Simulation summary

| Compound | System | Theory | Remark | Nuclear quadrupole coupling constant C_Q of ¹⁷O [MHz] |
|---|---|---|---|---|
| InGaZnO4 in the amorphous phase | O atom (bonded to 2 In, 1 Ga and 1 Zn; 3.82 Å from the defect) at an O vacancy (charge 0; the missing O was bonded to 2 In, 1 Ga and 1 Zn; nearest metals In at 2.1 Å, Zn at 2.2 Å, In at 2.3 Å, Ga at 2.4 Å and Zn at 3.3 Å) | HSE06 on r²SCAN geometries | such values missed their lab check; a learned potential made the glass | 1.66 |